B on Ru's site in amorphous Ru70Ta30, mean over sites
functional: RPBE on r2SCAN geometries
remark: not checked against measurements; a learned potential made the glass
E_f of the substitutional defect relative to bulk B and bulk Ru: 0.00 eV

Sn_4 cluster on Ru(0001) fully covered with H occupying the fcc hollow sites, lowest-energy structure found, unreacted with the surface
functional: RPBE
remark: the same calculation in r2SCAN+rVV10 missed its lab check; includes the adatoms' reaction with the surface's H
binding energy per atom relative to isolated adatoms (positive = bound): 0.01 eV
dissociation energy for loss of one atom as an isolated adatom: 0.04 eV

elementary step NH3(ads) + F(ads) → NH2(ads) + HF(ads) on the Si-terminated (110) surface of Mo5Si3
functional: RPBE//rev-vdW-DF2
remark: a lower minimum lies just before the saddle
activation barrier with respect to the separately adsorbed reactants: 1.28 eV

amorphous In-Zn-O with In:Zn = 5:1, In atom (bonded to 6 O at 2.08 to 2.40 Å), defect-free, melt-quenched sample 3
functional: HSE06 on r2SCAN geometries
remark: such values missed their lab check, which had only other elements; a learned potential made the glass
¹¹⁵In quadrupole coupling C_Q (eQV_zz/h): -281 MHz

amorphous Ga-Zn oxide (Ga:Zn = 1:5), O atom (bonded to 1 Ga and 3 Zn; 2.89 Å from the defect) at interstitial H (charge +1; as a hydroxyl; nearest metals Ga at 2.4 Å, Zn at 2.4 Å, Zn at 2.5 Å, Ga at 2.6 Å and Zn at 2.7 Å)
functional: LAK on r2SCAN geometries
remark: such values missed their lab check; a learned potential made the glass; the sign means little, as η is near 1
NQCC C_Q for ¹⁷O: -2.86 MHz

hydroxylated (0001) surface of α-Al2O3 at a bridging OH coverage of 15.3 nm⁻², band of the symmetric Si-C stretch of CH3 bonded to Si (one mode per cell) at the reacting site after the step O-H* + SiMe3(NMe2) → O-SiMe3* + HNMe2, computational cell 1.4 nm² in area
functional: r2SCAN+rVV10
remark: the product may have lower forms
contribution of the assigned motion to the band: 55 %

bare monoclinic HfO2(001), surface Hf atom (bonded to 6 O, and to Cl of the adsorbate; 1.1 Å below the adsorbate-free surface's top heavy atom; one of 2 alike) beside intact adsorbed AlCl3, coverage 0.95 per nm²
functional: PBEsol ΔSCF on r2SCAN+rVV10 geometries
remark: its lab check passed, but had no case like this; the surface is metastable, as it has a lower form; its calibration, in a metal, may not carry over; at best metastable, as a reacted form is lower; less sure for a transition metal in a compound
Hf 4f7/2 core ionization energy (relative to the vacuum level of the surface with no adsorbate, calibrated using one experimental peak): 21.97 eV

O-deficient site (V_O) with added F close to the a-ZrO2/a-Al2O3 interface, z = 0.1 Å into amorphous Al2O3, with z = 0 at interface 1
functional: hybrid DFT (HSE06)
remark: one site in one model
net magnetic moment (spin only) in charge state 0: 1 Bohr magnetons
F–Al bond length, the shortest bond of the F atom, in charge state 0: 1.802 Å
IAO charge of the F atom, charge state 0: -0.52 e
highest Hirshfeld atomic spin density, on Zr, q = 0: 0.39 Bohr magnetons